First-principles data

Task: estimate the DFT (r2SCAN) result for HfSiSe (hafnium silicon selenide) (P4/nmm, no. 129).
Answer: phonon energy below which half of the resistivity at 77 K lies 13 meV

Q: What does DFT (r2SCAN) give for rock salt thorium monoarsenide?
A: The phonon energy below which half of the resistivity at 77 K lies is 11 meV.

Q: What does DFT (r2SCAN) give for ScGa2 (Imma, no. 74)?
A: The phonon energy below which half of the resistivity at 77 K lies is 15 meV.

Q: What does DFT (r2SCAN) give for ScNiC2 (P4/nmm)?
A: The phonon energy below which half of the resistivity at 77 K lies is 17 meV.

Task: estimate the PBEsol with spin–orbit coupling result for B1 thorium monoselenide.
Answer: phonon energy below which half of the resistivity at 77 K lies 6.3 meV

Q: What does DFT (r2SCAN) give for ErIr3B2 (P6/mmm, no. 191)?
A: The phonon energy below which half of the resistivity at 77 K lies is 6.4 meV.

Task: estimate the DFT (r2SCAN) result for PrTl (Pm-3m).
Answer: phonon energy below which half of the resistivity at 77 K lies 5.6 meV

Q: What does DFT (r2SCAN) give for Ta4NbRh (Cmmm, no. 65)?
A: The phonon energy below which half of the resistivity at 77 K lies is 17 meV.

Q: What does DFT (r2SCAN) give for YNiP (P6_3/mmc, no. 194)?
A: The phonon energy below which half of the resistivity at 77 K lies is 17 meV.

Q: What does DFT (r2SCAN) give for La5B2N6 (C2/m)?
A: The phonon energy below which half of the resistivity at 77 K lies is 15 meV.

Task: estimate the DFT (r2SCAN) result for TiTa3C4 (Pm-3m, no. 221).
Answer: phonon energy below which half of the resistivity at 77 K lies 14 meV

Task: estimate the DFT (r2SCAN) result for BaMg6Ag4 (P-6m2).
Answer: phonon energy below which half of the resistivity at 77 K lies 8.6 meV

Task: estimate the DFT (r2SCAN) result for Zr6RuSb2 (P-62m, no. 189).
Answer: phonon energy below which half of the resistivity at 77 K lies 8.8 meV

Q: What does DFT (r2SCAN) give for La2Ni2Zn (Immm, no. 71)?
A: The phonon energy below which half of the resistivity at 77 K lies is 8.6 meV.

Task: estimate the PBEsol with spin–orbit coupling result for CaYPt2 (P4/mmm).
Answer: phonon energy below which half of the resistivity at 77 K lies 7.2 meV

Q: What does PBEsol with spin–orbit coupling give for Pd3Te2 (R32, no. 155)?
A: The phonon energy below which half of the resistivity at 77 K lies is 11 meV.

Q: What does DFT (r2SCAN) give for Ca6Sn2ON (Fm-3m, no. 225)?
A: The phonon energy below which half of the resistivity at 77 K lies is 12 meV.

Task: estimate the DFT (r2SCAN) result for MoRhP (Pnma, no. 62).
Answer: phonon energy below which half of the resistivity at 77 K lies 17 meV

Q: What does PBEsol with spin–orbit coupling give for Y2RhIrAl (Imm2, no. 44)?
A: The phonon energy below which half of the resistivity at 77 K lies is 12 meV.

Task: estimate the DFT (r2SCAN) result for Zr4GaN2 (Cmcm).
Answer: phonon energy below which half of the resistivity at 77 K lies 17 meV

Q: What does DFT (r2SCAN) give for Sc5AsS4 (Immm, no. 71)?
A: The phonon energy below which half of the resistivity at 77 K lies is 15 meV.

Q: What does PBEsol with spin–orbit coupling give for A15 Mo3Os (Pm-3n)?
A: The phonon energy below which half of the resistivity at 77 K lies is 12 meV.

Task: estimate the DFT (r2SCAN) result for YGe2 (Cmmm, no. 65).
Answer: phonon energy below which half of the resistivity at 77 K lies 8.7 meV

Q: What does PBEsol with spin–orbit coupling give for CaPdPb (P-62m, no. 189)?
A: The phonon energy below which half of the resistivity at 77 K lies is 7.6 meV.